{"compound": "Zn3PdBa4", "space_group": "Pmm2, orthorhombic", "method": "WC", "mean density of states in a window of roughly ±0.4 eV centred on EF [states/eV per atom]": 0.761}
{"compound": "In5MnLa", "space_group": "P4/mmm, tetragonal", "system": "neutral V_{In} defect (11-fold site), supercell size: 28 atoms", "method": "r²SCAN", "mean density of states in a window of roughly ±0.4 eV centred on EF [states/eV per atom]": 0.490, "DOS spin polarization near EF [%]": -13.60, "net spin magnetic moment per cell [μ_B]": 14.1, "maximum spin magnetic moment on a single atom [μ_B]": 4.015}
{"compound": "Cr3TaS8", "space_group": "R-3m, rhombohedral", "system": "neutral Cr_{i} defect, supercell size: 24 atoms", "method": "GGA-PBEsol", "mean density of states in a window of roughly ±0.4 eV centred on EF [states/eV per atom]": 0.450, "DOS spin polarization near EF [%]": 47.97, "net spin magnetic moment per cell [μ_B]": 18.3, "maximum spin magnetic moment on a single atom [μ_B]": 2.588}
{"compound": "Ga4PSb3", "space_group": "R3m, rhombohedral", "system": "Sn_{Sb} defect (site 2 of 3), 1/12 substitution", "method": "GGA-PBEsol", "mean density of states in a window of roughly ±0.4 eV centred on EF [states/eV per atom]": 0.132}
{"compound": "SnCuBa", "space_group": "P4/nmm, tetragonal", "method": "MVS", "mean density of states in a window of roughly ±0.4 eV centred on EF [states/eV per atom]": 0.552}
{"compound": "Ga2Ag3Sr", "space_group": "P6/mmm, hexagonal", "method": "GGA-PBEsol", "mean density of states in a window of roughly ±0.4 eV centred on EF [states/eV per atom]": 0.454}
{"compound": "D022 Al3V", "space_group": "I4/mmm, tetragonal", "system": "Zr_{Al} defect (site 1 of 2), 1/27 substitution", "method": "LAK", "remark": "doubtful: the average over energy may be far from the value at the Fermi level itself, and can even change the other way", "mean density of states in a window of roughly ±0.4 eV centred on EF [states/eV per atom]": 0.276}
{"compound": "Co3Zr2Si4", "space_group": "P21/c, monoclinic", "system": "Ta_{Zr} defect, 1/8 substitution", "method": "SOGGA", "mean density of states in a window of roughly ±0.4 eV centred on EF [states/eV per atom]": 0.542}
{"compound": "Ni3Ti2Si4", "space_group": "P-3m1, trigonal", "method": "HSE", "mean density of states in a window of roughly ±0.4 eV centred on EF [states/eV per atom]": 0.302}
{"compound": "SnPt5Sb", "space_group": "P4/mmm, tetragonal", "system": "Si_{Sb} defect, 1/4 substitution", "method": "LDA", "mean density of states in a window of roughly ±0.4 eV centred on EF [states/eV per atom]": 0.332}
{"compound": "Ga4N2PAs", "space_group": "Pm, monoclinic", "method": "vdW-DF3-opt2", "mean density of states in a window of roughly ±0.4 eV centred on EF [states/eV per atom]": 0.098}
{"compound": "1T-NbSe2", "method": "GFN1-xTB (tight binding)", "mean density of states in a window of roughly ±0.4 eV centred on EF [states/eV per atom]": 1.030}